With HSE06 hybrid DFT, we obtain for SnPb2O4 in #1 (remark: doubtful: it includes the strain energy of another functional's geometry) a ΔH_mix relative to Sn3O4 (P21/c) and Pb3O4 (P21/c) of -57.80 meV atom⁻¹.